Calculated properties

formula, case, method, remark, result
GaN(0001) with 0.75 ML F (relative to top-layer Ga), "reaction Ga(NMe2)2* + F* + Ga(NMe2)3(g) → Ga(NMe2)3* + GaF(NMe2)2(g) at a top Ga atom (originally bonded to 3 N and 3 F), 1.40 nm^2 surface supercell", RPBE//r2SCAN+rVV10, not checked against measurements; a state may be metastable; includes a rearrangement of the surface; the polar slab has an unscreened field, energy of reaction for ligand uptake 1.54 eV
amorphous Al2O3 with a surface OH density of 7.2 nm⁻², "surface O atom (bonded to H and 2 Al, and to Hf of the adsorbate; donating an H bond to O; 1.4 Å below the adsorbate-free surface's top heavy atom) beside intact adsorbed Hf(OEt)4, coverage 0.45 × 10¹⁴ cm⁻²", r2SCAN ΔSCF on r2SCAN+rVV10 geometries, "its lab check passed, but had no case like this; one small patch, and a learned potential made the glass; the surface is metastable, as it has a lower form; a bond of the surface opens", "O 1s core ionization energy (relative to the vacuum level of the surface with no adsorbate, calibrated using one experimental peak) 537.06 eV; O 1s binding energy shift relative to the substrate peak 1.03 eV; initial-state contribution to the O 1s core-level shift relative to the substrate peak 0.65 eV; O 1s core-level shift from the substrate line (final-state part only) 0.38 eV"